Calculated properties

r2SCAN + SOC gives orthorhombic Ta4Mo3Fe (Pmmm, no. 47) a magnetocrystalline anisotropy energy per unit volume of 0.32 MJ/m³ and a magnetocrystalline anisotropy energy of 0.26 meV per magnetic atom.

r2SCAN + SOC gives CrTiN2 (R-3m) a chromium orbital moment m_orb for S ∥ c of -0.016 μ_B and a chromium orbital moment m_orb for S ∥ a of -0.019 μ_B.